First-principles data

compound; symmetry; theory; result
YMg2Sn; #123; r²SCAN; "mean Bader basin volume (Y) 19.1 Å³; mean Bader basin volume (Mg) 14.8 Å³; mean Bader basin volume (Sn) 46.9 Å³"
ordered CaPt2Ga1.5Al0.5; #115; r²SCAN; "mean Bader basin volume (Ca) 13.4 Å³; mean Bader basin volume (Pt) 26.7 Å³; mean Bader basin volume (Ga) 14.7 Å³; mean Bader basin volume (Al) 7.2 Å³"
BaFe2Si2; #139; r²SCAN; "mean Bader basin volume (Ba) 26.5 Å³; mean Bader basin volume (Fe) 15.0 Å³; mean Bader basin volume (Si) 22.5 Å³"
La4Co2Cu; #63; r²SCAN; "mean Bader basin volume (La) 26.7 Å³; mean Bader basin volume (Co) 23.8 Å³; mean Bader basin volume (Cu) 29.6 Å³"
BaRhSiN; #129; r²SCAN; "mean Bader basin volume (Ba) 24.9 Å³; mean Bader basin volume (Rh) 20.8 Å³; mean Bader basin volume (Si) 8.9 Å³; mean Bader basin volume (N) 19.1 Å³"
MgBeSi2As4; I-4; r²SCAN; "mean Bader basin volume (Mg) 6.7 Å³; mean Bader basin volume (Be) 2.9 Å³; mean Bader basin volume (Si) 13.8 Å³; mean Bader basin volume (As) 33.0 Å³"
V3GaCN; P-3m1; r²SCAN; "mean Bader basin volume (V) 8.9 Å³; mean Bader basin volume (Ga) 18.0 Å³; mean Bader basin volume (C) 10.5 Å³; mean Bader basin volume (N) 10.1 Å³"
LaIr3Ga2; #191; r²SCAN; "mean Bader basin volume (La) 20.4 Å³; mean Bader basin volume (Ir) 20.7 Å³; mean Bader basin volume (Ga) 11.7 Å³"
Ag2CrTe4; #74; r2SCAN+rVV10; "mean Bader basin volume (Ag) 21.9 Å³; mean Bader basin volume (Cr) 11.9 Å³; mean Bader basin volume (Te) 34.1 Å³"
AcRuO4Cl; #12; r²SCAN; "mean Bader basin volume (Ac) 21.9 Å³; mean Bader basin volume (Ru) 13.2 Å³; mean Bader basin volume (Cl) 34.4 Å³; mean Bader basin volume (O) 17.4 Å³"
Rb2MnSc2S6; #12; r²SCAN; "mean Bader basin volume (Rb) 27.4 Å³; mean Bader basin volume (Mn) 9.4 Å³; mean Bader basin volume (Sc) 10.1 Å³; mean Bader basin volume (S) 29.6 Å³"
Mg2TiGeN4; #31; r²SCAN; "mean Bader basin volume (Mg) 5.2 Å³; mean Bader basin volume (Ti) 8.5 Å³; mean Bader basin volume (Ge) 9.0 Å³; mean Bader basin volume (N) 17.1 Å³"
Bi3AlO6; Cmc21; r²SCAN; "mean Bader basin volume (Bi) 18.3 Å³; mean Bader basin volume (Al) 3.8 Å³; mean Bader basin volume (O) 15.1 Å³"
Sc3Co; Immm; r²SCAN; "mean Bader basin volume (Sc) 15.4 Å³; mean Bader basin volume (Co) 30.3 Å³"
MnAu6Al; #139; r²SCAN; "mean Bader basin volume (Mn) 10.4 Å³; mean Bader basin volume (Au) 19.6 Å³; mean Bader basin volume (Al) 6.6 Å³"
Ca6IrTe2; #189; r2SCAN+rVV10; "mean Bader basin volume (Ca) 16.6 Å³; mean Bader basin volume (Ir) 62.3 Å³; mean Bader basin volume (Te) 51.1 Å³"